crystal & symmetry & method & volume per atom [Å3/atom] \\
\hline
ZnHg$_{2}$Se$_{2}$Te & Immm & WC & 22.9 \\